## ThGd2SrAs4 (P2/c)
r²SCAN+rVV10 results
remark: the magnetic order is undecided
net magnetization: 0.00 μB per atom

## Ga2GeO5 (Pnnm)
r²SCAN results
net magnetization: 0.00 μB per atom

## Ag2Te17 (C2)
r²SCAN+rVV10 results
net magnetization: 0.00 μB per atom

## InAu3Ag2 (R32)
r²SCAN results
net magnetization: 0.00 μB per atom

## Bi3In (P4/nmm)
r²SCAN+rVV10 results
net magnetization: 0.00 μB per atom

## Ga8Ni9Mg2 (R-3m)
r²SCAN results
net magnetization: 0.00 μB per atom

## NaLiSrMgF6 (Pc)
r²SCAN results
net magnetization: 0.00 μB per atom

## Zn15CdCu20Mg4 (R-3m)
r²SCAN results
net magnetization: 0.00 μB per atom

## SiSe2O6 (P-3)
r²SCAN results
net magnetization: 0.00 μB per atom

## SnWO4 (tin(II) tungstate) (P21/c)
r²SCAN results
net magnetization: 0.00 μB per atom

## Mo3N2 (R-3m)
PBEsol results
net magnetization: 0.00 μB per atom

## Ag4Pd4ScLu (Amm2)
PBEsol results
net magnetization: 0.00 μB per atom

## Be2K2Si3O9 (P21/c)
r²SCAN results
net magnetization: 0.00 μB per atom

## ordered Ge0.5Si0.5S2 (I-4)
HSE06 results
net magnetization: 0.00 μB per atom

## CuGe3N4 (Aea2)
r²SCAN+rVV10 results
net magnetization: 0.00 μB per atom

## VCaO2 (R-3m)
r²SCAN results
net magnetization: 0.00 μB per atom

## Al3ScO6 (Cm)
r²SCAN results
net magnetization: 0.00 μB per atom

## Pd2PtHgIn2 (Pmc21)
r²SCAN results
net magnetization: 0.00 μB per atom

## InRbAs4 (C2)
r²SCAN+rVV10 results
net magnetization: 0.00 μB per atom

## ordered LiIn0.5Al0.5 (R-3m)
r²SCAN results
net magnetization: 0.00 μB per atom

## CsNaY3O2F9 (Amm2)
r²SCAN+rVV10 results
net magnetization: 0.00 μB per atom

## WVCsO6 (Cc)
r²SCAN results
net magnetization: 0.00 μB per atom

## ZnNiV6 (Pm-3)
r²SCAN results
remark: the magnetic order is undecided
net magnetization: 0.00 μB per atom

## TaO2Br (tantalum dioxide bromide) (P4/mmm)
r²SCAN results
net magnetization: 0.00 μB per atom

## AlPd2Ni2Pr (Cmmm)
r²SCAN results
remark: 4f moments left out
net magnetization: 0.00 μB per atom

## Sc2In3Al3S12 (P312)
r²SCAN results
net magnetization: 0.00 μB per atom

## CuAlO2 (I-4m2)
r²SCAN results
net magnetization: 0.00 μB per atom

## CrB-type scandium monosilicide
r²SCAN results
net magnetization: 0.00 μB per atom

## Cr3Tm9Sb4O28 (P2)
r²SCAN+U results
remark: 4f moments left out; the magnetic order is undecided
net magnetization: 0.20 μB per atom

## Cu2Rb2O3 (Ima2)
r²SCAN+U results
net magnetization: 0.00 μB per atom

## ScO (scandium(II) oxide) (P-6m2)
r²SCAN results
net magnetization: 0.00 μB per atom

## Nb8Bi2O7 (I4/mmm)
r²SCAN results
net magnetization: 0.00 μB per atom